Crystal & Space group & Method & Result \\
\hline
C17H19ClN2O3 & C2 & r2SCAN+rVV10 & N 2p orbital occupancy per atom 3.0; occupied N 2p band center relative to the valence band maximum -7.06 eV; Cl 3p orbital occupancy per atom 5.7; occupied Cl 3p band center relative to the valence band maximum -0.91 eV \\
Mn₂Fe₃Cr(PO₄)₆ & P1 & r2SCAN+U & P 3p orbital occupancy per atom 1.0; occupied P 3p band center relative to the valence band maximum -5.75 eV; O 2p orbital occupancy per atom 5.1; occupied O 2p band center relative to the valence band maximum -3.57 eV \\